{"formula": "tetragonal Hg2Cd", "sg": "I4/mmm, no. 139", "case": "(110) slab, top layer Hg2Cd, then Hg2Cd", "xc": "r²SCAN", "outer atoms move out from slab middle (Hg) [Å]": 0.01, "outer atoms move out from slab middle (Cd) [Å]": -0.16}
{"formula": "Ba2Sr3Sb4", "sg": "P21/c", "case": "(100) surface, ending in Sb over Ba, from the bulk band edges", "xc": "HSE", "electron affinity [eV]": 3.84}